Computed values

| formula | symmetry | system | method | mean linear thermal expansion coefficient from 300 to 1600 K by molecular dynamics with a universal interatomic potential [10⁻⁶/K] |
|---|---|---|---|---|
| orthorhombic Y3TaO7 | C222_1 | temperature: 1600 | PET-MAD, by classical dynamics | 11.1 |